Task: estimate the r2SCAN+rVV10 result for ilmenite sodium bismuthate(11-20) surface [R-3, No. 148] (5.6 Å thick film).
Answer: E_vac − E_VBM 6.9 eV